Calculated properties

formula & symmetry & system & functional & remark & result \\
\hline
Al(CH3CH(CH2)CH3)2(acac) adsorbed on Al/Cu-terminated η2-CuAl(001) (axes b < c < a) & - & acac: acetylacetonate & optB88-vdW//rev-vdW-DF2 & the same calculation in rev-vdW-DF2 missed its lab check on binding energies & harmonic free energy of adsorption at 10 Pa and 200 °C -1.11 eV; harmonic free energy of adsorption at 10 Pa and 300 °C -0.76 eV; harmonic free energy of adsorption at 10 Pa and 400 °C -0.42 eV \\
SiH2I2 adsorbed on Si-terminated PtSi(011) (b < a < c) precovered with 5.1 F nm⁻² & - & 1.58 nm² cell & rev-vdW-DF2 & it may split as it lands & longest iodine-silicon bond length in the adsorbate 2.48 Å; longest silicon-hydrogen bond length in the adsorbate 1.49 Å \\
non-defect Hf-O bond near the interface of a-SiO2 covered by a-HfO2 & - & 0.9 Å into the amorphous HfO2 from interface 2, total charge 0, reaction: Hf-O + H2 → Hf-H + H-O & r²SCAN+rVV10 & one path at one site in one model; the bonds that change differ from those named; not checked against measurements & initial-state energy, E_IS, with the lone neutral site and H2 in the gas phase as the energy zero 0.34 eV; apparent activation energy relative to the separated neutral site and gas-phase H2 1.74 eV; energy of the final state with respect to the neutral site plus free H2 1.16 eV \\
amorphous InGaZnO4 surface at a coverage of 6.9 OH per nm² & - & surface O atom (bonded to Ga and In, and to Ta of the adsorbate; 0.6 Å below the adsorbate-free surface's top heavy atom) beside the adsorbed product of the step O-H* + O-Ta(NMe2)4* → (O)2Ta(NMe2)3* + HNMe2 (earlier: Ta(NMe2)5 binds at O-H and loses NMe2 as HNMe2), coverage 0.86 per nm² & r²SCAN+rVV10 & one small patch, and a learned potential made the glass; the surface is metastable, as it has a lower form; the product may have lower forms & length of the O–Ga bond 1.92 Å; length of the O–In bond 2.11 Å; length of the O-Ta bond to the adsorbed species 1.99 Å \\
amorphous oxide of In and Zn in the atomic ratio 5:1 & - & In atom (with a share of the trapped electrons; neighbours O at 2.18, 2.25, 2.28, 2.30 and 2.41 Å; nearest metal In at 3.14 Å; 1.65 Å from the defect) at an O vacancy (charge 0; the missing O was bonded to 3 In; nearest metals In at 1.7 Å, In at 1.8 Å, In at 2.1 Å, In at 3.5 Å and In at 3.8 Å) & LAK ΔSCF on r²SCAN geometries & not checked against measurements; a learned potential made the glass; it may ionize in a larger cell & ΔE_B(In 3d) with respect to the pristine-film In average -0.03 eV \\
a shorted capacitor of polar (Pca21) Hf0.5Zr0.5O2 (001) between W(110) electrodes & - & 8 cation planes thick, ordered alloy, bcc W strained to fit the film, abrupt single-domain model, polarization counted from cubic fluorite, polarized from bottom to top, with one added H atom between cation planes 3 and 4 from the bottom, one per 79 Å², neutral cell, planes counted from the interface that the polarization points away from & r²SCAN+rVV10 & not checked against measurements & LDOS at E_F (cation plane 7) 0.0081 per eV per cation; LDOS at E_F (cation plane 8) 0.22 per eV per cation \\
hydroxylated (001) surface of anatase TiO2 with 4.7 terminal OH groups per nm² & - & surface O atom (bonded to 2 Ti, and to Ti of the adsorbate; 0.8 Å below the adsorbate-free surface's top heavy atom) beside intact adsorbed TiCl4, coverage 0.78 per nm² & r²SCAN ΔSCF on r²SCAN+rVV10 geometries & its lab check passed, but had no case like this; the real surface's full reconstruction is left out; a bond of the surface opens & E_B(O 1s) (adsorbate-free surface E_vac = 0, calibrated to one experimental line) 536.28 eV; oxygen 1s core-electron binding energy shift (ΔCEBE) from the same level in the substrate 0.63 eV; initial-state contribution to the substrate-referenced oxygen 1s binding-energy shift 0.40 eV; O 1s XPS shift due to final-state effects, measured from the substrate's own peak 0.23 eV \\
solid Al2(hmds)2(Me)2(NH2)2 & - & molecular crystal, space group P21/c, 2 formula units per primitive cell, hypothetical packing copied from the Ga analogue & PBE0-D4//rev-vdW-DF2 & the same calculation in rev-vdW-DF2 missed its lab check on differences between like compounds; melting and decomposition are ignored; this method overstates metal-organics' vapor pressures, on average over tenfold; a very soft mode may overstate the entropy and pressure & vapour pressure at 25 °C expressed as log₁₀(p/Pa) -3.3; vapour pressure at 125 °C expressed as log₁₀(p/Pa) 2.5; vapour pressure at 175 °C expressed as log₁₀(p/Pa) 4.4; vapour pressure at 225 °C expressed as log₁₀(p/Pa) 5.9; temperature at which the vapour pressure of the solid reaches 1 Torr 389 K \\
reaction CoCp(CO)2* → CoCp(CO)* + CO* on Si-terminated CoSi2(111) precovered with 8.1 H per nm² & - & 1.49 nm² cell & RPBE//rev-vdW-DF2 & the layer has a lower arrangement that the search missed; it binds differently on the clean surface & transition-state energy relative to that on the clean surface, both referenced to the gas phase -0.13 eV \\
diamond cubic Si & Fd-3m & Bi on Si's site next to interstitial N, net spin 1 μB at charge +1 and 0 μB at charge 0 & DD-r²SCAN & such barriers missed their lab check, and real ones can be far lower & Marcus activation energy for hole capture by the defect in charge state 0 0.00 eV \\
hydrolysis of the Si–O bond of Si(OH)2F-OH in aqueous solution & - & 3 further explicit waters, in pure water, associative path & PBE0-D3(BJ)/SMD//B3LYP-D4 & this method missed its lab check & G(TS4) − G(separated reactants) for Si-O cleavage at 25 °C 38.3 kJ mol⁻¹; Gibbs free energy of the product complex relative to the separated reactants at 25 °C 0.3 kJ mol⁻¹ \\
antipolar Pbca Hf0.5Zr0.5O2 (001) slab in vacuum (2 cation layers) & - & indexed on a 10.0 × 5.2 × 5.1 Å cell, Hf and Zr in alternate planes, bare & r²SCAN+rVV10 & not checked against measurements; the film left that phase as it relaxed, and what it became depends on the search & half the slab's total excess 2D stress along the 5.24 Å lattice vector (tensile positive) 0.32 N/m; excess stress per surface transverse to the 5.24 Å cell edge (positive values tensile) 1.27 N/m; absolute excess shear stress per surface along the 5.24 Å lattice vector 0.00 N/m \\
diamond-cubic Ge & Fd-3m & Al on Ge's site next to S on Ge's site, in its lowest form at each charge & DD-r²SCAN & - & relaxation volume in charge state 0 5.0 Å^3; slope of the defect formation energy versus biaxial strain in the (001) plane (tensile positive) for charge state 0 -30 meV/%; strain derivative of the defect formation energy for uniaxial stress along [110] (tensile strain positive), charge state 0, minimum over defect orientations -37 meV/%; strain derivative of the defect formation energy for uniaxial stress along [110] (tensile strain positive), charge state 0, maximum over defect orientations 7 meV/% \\
2-atom Au cluster on the β-Si3N4(10-10) surface with NH2 and NH groups at 4.5 and 4.5 per nm², respectively & - & lowest flat-lying form & r²SCAN+rVV10 & may include a change of the surface itself & shortest intracluster Au–Au distance 2.54 Å; min. distance to a surface nitrogen atom 2.25 Å; cluster net charge from Bader analysis -0.29 e; net spin magnetization of the cluster by Hirshfeld partitioning 0.0 Bohr magnetons; E_adh (vs. isolated cluster at its as-adsorbed geometry, positive if bound) 2.92 eV \\
gaseous Mo(MeCp)(NO) & - & name: (methylcyclopentadienyl)(nitrosyl)molybdenum & G0W0@ωB97X-D3(BJ)//ωB97X-D3(BJ) & not checked against measurements; a ground state's spin is unsure & ionization energy of occupied level 13, counted from the highest, degenerate levels grouped 14.0 eV; ionization energy of occupied level 14, counted from the highest, degenerate levels grouped 14.3 eV; ionization energy of occupied level 15, counted from the highest, degenerate levels grouped 14.4 eV; ionization energy of occupied level 16, counted from the highest, degenerate levels grouped 14.5 eV; ionization energy of occupied level 17, counted from the highest, degenerate levels grouped 14.6 eV; ionization energy of occupied level 18, counted from the highest, degenerate levels grouped 14.7 eV \\
Mo(CO)6 on chlorinated monoclinic HfO2(-111) with 2.3 terminal and 6.9 bridging Cl per nm² & - & coverage 0.76 per nm², intact & r²SCAN+rVV10 & - & shortest nonbonded O···Cl distance between adsorbate O and surface Cl 3.21 Å \\
clean Co(0001) single-crystal surface & - & ordered monolayer of the phosphonic acid C7H9O3P (R-PO(OH)2 → RPO3H* + ½ H2, R = benzyl), 3.17 molecules per nm², 1 per cell & rev-vdW-DF2 & this kind of calculation missed its lab check & film thickness from the topmost atom of the uncoated substrate to the topmost atom of the monolayer, ignoring hydrogen 6.7 Å \\
hydroxylated α-Al2O3(0001), with 15.3 bridging OH per nm² & - & band of the rock of CH3 bonded to Si (the 3rd highest in wavenumber of 3 such; one mode per cell) at the reacting site after the step O-H* + O-SiMe2(NMe2)* → (O)2SiMe2* + HNMe2 (earlier: SiMe2(NMe2)2 binds at O-H and loses NMe2 as HNMe2), 1.4 nm² cell & GGA-PBEsol & not checked against measurements; the product may have lower forms; rough, from few k-points & infrared band strength per cell, summed over the two in-plane axes 2.7 km/mol \\
In2O3 with an amorphous structure & - & In atom (bonded to 4 O; to 5 O without the defect; 2.51 Å from the defect) at an O vacancy (charge +2; the missing O was bonded to 4 In; nearest metals In at 2.3 Å, In at 2.5 Å, In at 2.5 Å, In at 2.7 Å and In at 3.7 Å) & r²SCAN & such values missed their lab check, which had only other elements; a learned potential made the glass & QCC C_Q for In-115 -186 MHz; EFG asymmetry parameter η 0.55 \\
polar orthorhombic (Pca21) HfO2 with Sc on 6.25% of the cation sites and compensating vacancies on 1.56% of the O sites & - & (001) film at +1% biaxial strain, one quasi-random Hf30Sc2O63 cell, uniform polarization reversal with the polar and spacer layers swapping roles & LDA & not checked against measurements & energy barrier for polarization reversal 46.1 meV per formula unit; energy of the switched state relative to the initial state, with the dopant sites unchanged 11.2 meV per formula unit; spontaneous polarization P_s (half the switched charge along c) 50.2 μC/cm2 \\
amorphous Ga2O3 & - & O atom (bonded to 3 Ga at 1.85 to 2.03 Å), defect-free, quenched sample 7 & r²SCAN with semicore states & such values missed their lab check; a learned potential made the glass & ¹⁷O quadrupolar coupling constant C_Q 5.99 MHz \\
gas-phase ligand exchange Ti(CH3)2Cp2 + AlCl3 → Ti(CH3)2CpCl + AlCpCl2 & - & - & r²SCAN-D4//ωB97X-D3(BJ) & not checked against measurements & ΔH_rxn at 298 K 19.1 kJ mol⁻¹ \\
zinc-blende GaAs & F-43m & Se on As's site next to interstitial H, charge +1, spin 1/2, about C3v symmetry, nucleus: Ga with 4 As at 2.44 to 2.45 Å, 6.82 Å from the atom with the most spin, mean of 3 alike & DD-PBE0 on HSE06 geometries & this charge is never the stable one; the isotropic part lacks core polarization & ⁶⁹Ga isotropic hyperfine coupling 35.6 MHz; anisotropic part (A∥ − a_iso)/2 of the ⁶⁹Ga hyperfine interaction 3.11 MHz \\
Mg in place of one Ta atom 0.9 Å below the N-terminated ε-TaN(10-11) surface & - & - & rev-vdW-DF2 & - & height of the magnesium atom over the uppermost atoms of the pristine surface -0.73 Å; Mg displacement from the ideal lattice site 0.17 Å; Mg–N nearest-neighbour distance 2.11 Å; Mg–Ta nearest-neighbour distance 3.01 Å; Bader effective charge of Mg 1.59 e; maximum host-atom displacement 0.24 Å \\